First-principles data

HSE06 on r2SCAN geometries run on a-InGaZnO4, Ga atom (bonded to 4 O at 1.86 to 1.90 Å), defect-free, quenched sample 5 (remark: such values missed their lab check; a learned potential made the glass) finished: C_Q (e²qQ/h) of ⁷¹Ga = -12.1 MHz